DFT results

## perovskite modification of SrTiO$_{3}$, pseudomorphic (001) layer, equibiaxial strain -3%, crystal symmetry I4cm, pseudocubic axis convention a ≤ b
r2SCAN+rVV10 results
remark: not checked against measurements; omits the quantum motion that keeps real SrTiO3 non-polar
average Ti polar off-centering along a: 0.000 Å
mean polar displacement Δ_Ti along b: 0.000 Å
mean Ti polar displacement along the c axis: 0.143 Å

## rutile-phase TiO$_{2}$ containing 4 La in place of Ti and 2 vacant O sites per 8 formula units, lowest arrangement found, stress-free, space group Cc, the ideal rutile cell's axes a ≤ b
DFT (PBEsol) results
remark: not checked against measurements; the rutile cell is probably only metastable; the rutile cell is partly reconstructed; undoped rutile TiO2 comes out much too soft; includes local shifts around the defects
average Ti polar off-centering along a: 0.008 Å
mean polar displacement Δ_Ti along b: 0.008 Å
mean Ti polar displacement along the c axis: 0.159 Å
formal-charge ionic polarization: 28.7 μC cm⁻²

## rutile TiO2 with 4 interstitial H and 1 Ti vacancy in 8 formula units, lowest-energy config. found, stress = 0, SG P1, ideal rutile axes, a ≤ b
r2SCAN+rVV10 results
remark: not checked against measurements; undoped rutile TiO2 comes out much too soft; includes local shifts around the defects
average Ti polar off-centering along a: 0.018 Å
mean polar displacement Δ_Ti along b: 0.060 Å
mean Ti polar displacement along the c axis: 0.065 Å
formal-charge ionic polarization: 13.8 μC cm⁻²

## rutile TiO2 with 1 Al for Ti and 1 Ta for Ti in 8 formula units, lowest arrangement found, (110) film at 0% biaxial strain, space group Cm, the ideal rutile cell's axes a ≤ b
DFT (PBEsol) results
remark: not checked against measurements; for one orientation of the dopants; undoped rutile TiO2 comes out much too soft; includes local shifts around the defects
average Ti polar off-centering along a: 0.024 Å
mean polar displacement Δ_Ti along b: 0.024 Å
mean Ti polar displacement along the c axis: 0.036 Å

## rutile TiO$_{2}$ supercell (8 formula units) with 1 Al and 1 Ta substituting for Ti atoms, lowest-energy config. found, fully strained (101) epi film on IrO$_{2}$, SG P1, ideal rutile a, b, c axes
DFT (PBEsol) results
remark: not checked against measurements; for one orientation of the dopants; undoped rutile TiO2 comes out much too soft; includes local shifts around the defects
average Ti polar off-centering along a: 0.024 Å
mean polar displacement Δ_Ti along b: 0.022 Å
mean Ti polar displacement along the c axis: 0.036 Å
formal-charge ionic polarization: 7.7 μC cm⁻²

## perovskite CaTiO$_{3}$ supercell of 8 formula units with 1 Ti replaced by Ca and 1 O removed, minimum-energy configuration among those sampled, fully optimized, P1 symmetry, a ≤ b ≤ c in pseudocubic notation
DFT (PBEsol) results
remark: not checked against measurements; includes local shifts around the defects
average Ti polar off-centering along a: 0.000 Å
mean polar displacement Δ_Ti along b: 0.067 Å
mean Ti polar displacement along the c axis: 0.027 Å

## TiO$_{2}$:Al (rutile, 2 Al_Ti + 1 V_O in 16 f.u.), lowest-energy config. found, fully strained (100) epi film on RuO$_{2}$, SG P1, ideal rutile a, b, c axes
r2SCAN+rVV10 results
remark: not checked against measurements; the rutile cell can't hold a distortion that may lower it; undoped rutile TiO2 comes out much too soft; includes local shifts around the defects
average Ti polar off-centering along a: 0.042 Å
mean polar displacement Δ_Ti along b: 0.041 Å
mean Ti polar displacement along the c axis: 0.105 Å

## rutile TiO2 with 1 Pb for Ti and 2 Ta for Ti in 8 formula units, lowest arrangement found, stress-free, space group Cm, the ideal rutile cell's axes a ≤ b
r2SCAN+rVV10 results
remark: not checked against measurements; undoped rutile TiO2 comes out much too soft; includes local shifts around the defects
average Ti polar off-centering along a: 0.119 Å
mean polar displacement Δ_Ti along b: 0.119 Å
mean Ti polar displacement along the c axis: 0.052 Å

## perovskite cell of 8 SrTiO$_{3}$ units with 4 of its strontium atoms replaced by barium, one quasi-random cell, (001) film at +2% biaxial strain, space group Ama2, pseudocubic axes a ≤ b
r2SCAN+rVV10 results
remark: not checked against measurements; for one orientation of the dopants; omits the quantum motion that keeps real SrTiO3 non-polar; includes local shifts around the defects
average Ti polar off-centering along a: 0.139 Å
mean polar displacement Δ_Ti along b: 0.139 Å
mean Ti polar displacement along the c axis: 0.000 Å

## fluorine-doped TiO$_{2}$ anatase (4 F in place of oxygen and 1 vacant titanium site in 16 formula units), relaxed to zero stress, lowest-energy configuration sampled, SG C2, axes as in ideal anatase, a ≤ b
DFT-LDA results
remark: not checked against measurements; includes local shifts around the defects
average Ti polar off-centering along a: 0.006 Å
mean polar displacement Δ_Ti along b: 0.006 Å
mean Ti polar displacement along the c axis: 0.000 Å
formal-charge ionic polarization: 1.8 μC cm⁻²

## rutile TiO2 with 1 Al for Ti and 1 interstitial H in 8 formula units, lowest arrangement found, (110) film clamped to the lattice of SnO2, space group P1, the ideal rutile cell's axes a ≤ b
r2SCAN+rVV10 results
remark: not checked against measurements; undoped rutile TiO2 comes out much too soft; includes local shifts around the defects
average Ti polar off-centering along a: 0.058 Å
mean polar displacement Δ_Ti along b: 0.047 Å
mean Ti polar displacement along the c axis: 0.083 Å

## rutile TiO$_{2}$ supercell (8 formula units) with 1 Mg and 2 Ta substituting for Ti atoms, stress-free Imm2 phase, lowest-energy configuration sampled, parent rutile axes ordered a ≤ b
DFT-LDA results
remark: not checked against measurements; functionals disagree on how polar it is; undoped rutile TiO2 comes out much too soft; includes local shifts around the defects
average Ti polar off-centering along a: 0.013 Å
mean polar displacement Δ_Ti along b: 0.013 Å
mean Ti polar displacement along the c axis: 0.000 Å

## rutile TiO2 with 1 In for Ti and 1 Cl for O in 8 formula units, lowest arrangement found, stress-free, space group Cm, the ideal rutile cell's axes a ≤ b
DFT-LDA results
remark: not checked against measurements; undoped rutile TiO2 comes out much too soft; includes local shifts around the defects
average Ti polar off-centering along a: 0.083 Å
mean polar displacement Δ_Ti along b: 0.064 Å
mean Ti polar displacement along the c axis: 0.000 Å

## rutile TiO$_{2}$, (110) film clamped to the lattice of SnO2, space group Ima2, the ideal rutile cell's axes a ≤ b
DFT (PBEsol) results
remark: not checked against measurements; undoped rutile TiO2 comes out much too soft
average Ti polar off-centering along a: 0.000 Å
mean polar displacement Δ_Ti along b: 0.000 Å
mean Ti polar displacement along the c axis: 0.322 Å

## RP-phase Sr$_{2}$TiO$_{4}$ with 2 Ca_Sr per 4 f.u., lowest arrangement found, stress-free, space group Cm, the ideal Ruddlesden-Popper cell's axes a ≤ b
r2SCAN+rVV10 results
remark: not checked against measurements; its symmetry isn't settled; includes local shifts around the defects
average Ti polar off-centering along a: 0.000 Å
mean polar displacement Δ_Ti along b: 0.002 Å
mean Ti polar displacement along the c axis: 0.010 Å
formal-charge ionic polarization: 0.4 μC cm⁻²

## (100)-oriented TiO$_{2}$/GeO$_{2}$ superlattice in the rutile structure, 2 and 2 cation planes in turn, stress-free, space group Pmn21, the ideal rutile cell's axes
DFT (PBEsol) results
remark: not checked against measurements; undoped rutile TiO2 comes out much too soft
average Ti polar off-centering along a: 0.000 Å
mean polar displacement Δ_Ti along b: 0.035 Å
mean Ti polar displacement along the c axis: 0.000 Å
formal-charge ionic polarization: 6.2 μC cm⁻²